First-principles data

Au5Cu, (100) film, ≈10 Å thick, Au → Pd substitution at the outermost Au sites / WC / work function: 4.9 eV
Cu2MgS2Se2Si (space group Fmm2, orthorhombic), (110) surface, 8.3 Å thin film / BEEF-vdW (remark: doubtful: it includes the strain energy of another functional's geometry) / surface energy: 0.7 J/m2
La4PdRh (space group P4/mcc, tetragonal), (101) surface, 7.1 Å thin film / hybrid DFT (HSE06) / calculated band gap: 0.0 eV
FeNiPt2 (space group P4/mmm, tetragonal), Cd_Ni, 12.5% Cd doping / HSEsol / density of states within about 0.4 eV of the Fermi level: 0.287 states/eV per atom / spin polarisation near the Fermi level: -40.35 % / net spin moment of the cell: 42.53 μB / largest spin moment on one atom: 3.724 μB
Y5Ru4Ni (space group P4/mmm) / r2SCAN+rVV10 / volume: 19 Å³/atom
CuSiY (space group P63/mmc, hexagonal), (11-20) surface, 10.2 Å thin film / DFT (r2SCAN) / surface energy: 1.7 J/m2
Mg2O4SnZn (space group Pm, monoclinic), neutral Zn_Mg (site 1 of 2), 32-atom supercell, elemental reference states / DFT (r2SCAN) / formation energy: 2.5 eV
AuBaGaZn2 (space group I4mm, tetragonal) / DFT-PBEsol / lattice constant a: 4.558 Å / lattice constant c: 10.35 Å